Density: theory against experiment

hexagonal Laves phase NbCr2. Calculations give 7.88 g/cm³ with r²SCAN, 8.052 g/cm³ with GGA-PBEsol and 7.798 g/cm³ with GGA-PBE. Measurements give 7.6 g/cm³ (C14).

α-MnSO4. Calculations give 3.44 g/cm³ with r2SCAN+U, 3.48 g/cm³ with r²SCAN, 3.491 g/cm³ with GGA-PBEsol, 3.51 g/cm³ with r2SCAN+U+rVV10 and 3.327 g/cm³ with GGA-PBE. Experiment gives 3.46 g/cm³ (α, X-ray density, from lattice constants).

As2Te3 (P21/c). Calculations give 6.47 g/cm³ with HSE06+D3, 5.35 g/cm³ with r²SCAN, 5.73 g/cm³ with r2SCAN+rVV10 and 5.64 g/cm³ with r2SCAN+D4. Measurements give 6.1 g/cm³.

Mg2C3 (C2/m). Calculations give 2.59 g/cm³ with r²SCAN, 2.598 g/cm³ with HSE and 2.607 g/cm³ with GGA-PBEsol. Experiment gives 2.58 g/cm³ (β, monoclinic).

Cu2O (Pn-3m). Calculations give 6.272 g/cm³ with GGA-PBEsol, 6.21 g/cm³ with r²SCAN, 6.2 g/cm³ with r2SCAN+U+rVV10, 6.3 g/cm³ with HSE06+D3 and 6.499 g/cm³ with LDA. Experiment gives 5.9 g/cm³ (cuprite), 6 g/cm³ (cubic, 298 K) and 6.1 g/cm³ (Cu2O type, 293 K, X-ray density).

alpha-GeS. Calculations give 4.44 g/cm³ with GGA-PBEsol. In the lab it is 4.24 g/cm³ (orthorhombic) and 4.2 g/cm³ (orthorhombic, B16 type).

UCoGa5 (P4/mmm). Calculations give 8.93 g/cm³ with r²SCAN, 8.9 g/cm³ with GGA-PBE and 9.312 g/cm³ with GGA-PBEsol. Experiment gives 8.88 g/cm³ (HoGa5Co type, single crystal, X-ray density, X-ray diffraction).

Na2Ga2GeSe6 (Fdd2). Calculations give 4.14 g/cm³ with r2SCAN+rVV10. Measurements give 4.133 g/cm³ (orthorhombic, single crystal, calculated from X-ray cell).

orthorhombic CaTiO3 (Pnma). Calculations give 4.094 g/cm³ with GGA-PBEsol, 4.05 g/cm³ with r²SCAN, 4.04 g/cm³ with r2SCAN+U, 4.08 g/cm³ with HSE and 3.96 g/cm³ with GGA-PBE. Measurements give 3.98 g/cm³ (298 K), 4 g/cm³ (perovskite, specific gravity) and 4.1 g/cm³ (orthorhombic).

ScN (Fm-3m). Calculations give 4.488 g/cm³ with LDA. Experiment gives 4.21 g/cm³ (B1) and 4.2 g/cm³.

LiAlB14 (Imma). Calculations give 2.51 g/cm³ with r²SCAN. In the lab it is 2.46 g/cm³ (MgAlB14 type, directly measured density; slightly off-stoichiometric).

(H3O)NO3·2H2O (P212121). Calculations give 1.75 g/cm³ with r2SCAN+rVV10. In the lab it is 1.583 g/cm³ (solid, 194 K) and 1.621 g/cm³ (orthorhombic, single crystal, 85 K, measured density).